Calculated properties

r2SCAN gives Cu2InAlSe3S [P1] a D_calc of 5.04 g/cm^3, an E_hull (compound itself excluded from the hull) of 24 meV per atom and a cohesion energy of 3.73 eV/atom.

r2SCAN+rVV10 predicts that HoICl2 [C2/m] has a D_calc of 4.47 g/cm^3 and an E_hull (compound itself excluded from the hull) of 10 meV per atom.

r2SCAN+rVV10 gives Cs2Sr3I8 [C2/m] a D_calc of 3.67 g/cm^3, an E_hull (compound itself excluded from the hull) of 52 meV per atom and a cohesion energy of 3.32 eV/atom.

r2SCAN gives YMg2Fe9 [R-3m] a D_calc of 6.04 g/cm^3, an E_hull (compound itself excluded from the hull) of 103 meV per atom, a cohesion energy of 4.05 eV/atom and a Fermi-level density of states of 0.73 per eV per atom.